DFT results

| Crystal | Symmetry | Case | Functional | Result |
|---|---|---|---|---|
| gold indium antimonide Au3InSb2 | Cmcm, orthorhombic | uniaxial strain ∥ [100]: -1% | SCAN | atomic volume 22.6 Å³ per atom |
| TiPt2Al | P4/mmm | on the lattice of TiCu2Al | v2-sregTM | electronic density of states near the Fermi level (within about 0.2 eV) 0.759 states/eV per atom; Fermi velocity averaged over the Fermi surface 3.812 10⁵ m/s |